{"compound": "TiTa2VSi8 (titanium tantalum vanadium silicide)", "space_group": "C2, No. 5", "system": "neutral vacancy on the silicon sublattice (v_Si) (next to 4 Si, 2 Ta and 2 V), 36-atom cell", "method": "r2SCAN", "density of states within about 0.4 eV of the Fermi level [states/eV per atom]": 0.381}
{"compound": "Au-In-Sn compound Au2InSn3", "space_group": "P-6m2, No. 187", "system": "substitutional aluminum on the tin site (Al_Sn) (site 4 of 4), 1 in 18", "method": "HSE06", "remark": "doubtful: it includes the strain energy of another functional's geometry", "substitution energy [eV]": -0.1}
{"compound": "Ag-Al compound Ag5Al6", "space_group": "C2/m, No. 12", "method": "r2SCAN", "shortest distance between two atoms [Å]": 2.734}
{"compound": "La2RuAgC (lanthanum ruthenium silver carbide)", "space_group": "P4/mmm, No. 123", "system": "neutral lanthanum self-interstitial (La_i), 30-atom cell", "method": "HSE06", "density of states within about 0.4 eV of the Fermi level [states/eV per atom]": 0.471}
{"compound": "Cu3Nb2O8 (copper niobium oxide)", "space_group": "P-1, No. 2", "system": "substitutional cobalt on the niobium site (Co_Nb), 1 in 4", "method": "r2SCAN", "remark": "not the ground state", "density of states within about 0.4 eV of the Fermi level [states/eV per atom]": 0.307, "spin polarisation near the Fermi level [%]": -3.89, "net spin moment of the cell [μB]": 4.025, "largest spin moment on one atom [μB]": 0.627}
{"compound": "wurtzite-stannite Cu2CdSiS4", "system": "substitutional gold on the cadmium site (Au_Cd), 1 in 4", "method": "HSE06", "calculated widest gap near the Fermi level [eV]": 2.314, "calculated gap between filled and empty levels [eV]": 0.000, "experiment": "undoped Cu2CdSiS4 (orthorhombic, Pmn21): band gap 2.45 eV"}
{"compound": "SrAl2P2", "space_group": "P63/mmc", "system": "neutral Al interstitial, 40-atom cell, from the pure elements", "method": "PET-OMat-S (machine-learned potential)", "defect formation energy [eV]": 1.7}
{"compound": "SrZnC2N4", "space_group": "P21/m", "system": "Si substituting for C (site 1 of 2), 1 in 8", "method": "HSE06", "remark": "doubtful: the cell isn't fully relaxed", "substitution energy [eV]": 2.0}
{"compound": "zinc gallate (ZnGa2O4)", "space_group": "I4_1/amd, No. 141", "system": "substitutional molybdenum on the zinc site (Mo_Zn), 1 in 4", "method": "BLYP", "remark": "doubtful: the moment doesn't fit the electron count, so bands are partly filled on this k-mesh", "net spin moment of the cell [μB]": 3.708, "largest spin moment on one atom [μB]": 2.844}
{"compound": "Cd3Hg2Se5 (cadmium mercury selenide)", "space_group": "Imm2, No. 44", "method": "r2SCAN", "lattice constant a [Å]": 4.358, "lattice constant b [Å]": 21.76, "lattice constant c [Å]": 6.141}
{"compound": "Nb3CN2", "space_group": "Immm", "system": "(001) surface, 9.4 Å film", "method": "r2SCAN", "work function [eV]": 3.3}
{"compound": "aluminum antimonide (AlSb)", "space_group": "P4_2/mnm, No. 136", "method": "HISS+SOC", "calculated band gap [eV]": 1.3, "experiment": "AlSb (phase not stated): band gap 1.6 eV (indirect, conduction minimum near X)"}
{"compound": "Yb-Hg compound YbHg", "space_group": "Pm-3m, No. 221", "system": "(110) face, 15.6 Å film", "method": "r2SCAN+SOC", "remark": "doubtful: it includes the strain energy of another functional's geometry", "surface energy [J/m2]": 0.9}
{"compound": "Co-Ni compound Co4Ni", "system": "(110)-oriented slab, about 8 Å thick ({210} on the underlying cubic axes), with Fe for the outermost Co", "method": "PBEsol", "net moment [μB/atom]": 1.7}
{"compound": "PbCdSnS3 (lead cadmium tin sulfide)", "space_group": "P3m1, No. 156", "system": "(11-20) face, 8.1 Å film", "method": "MS0", "ionization energy [eV]": 4.9}
{"compound": "Lu-Rh compound Lu5Rh3", "space_group": "P6_3/mcm, No. 193", "system": "neutral vacancy on the lutetium sublattice (V_Lu) (8-fold site), 32-atom cell", "method": "HSE06", "density of states within about 0.4 eV of the Fermi level [states/eV per atom]": 0.480}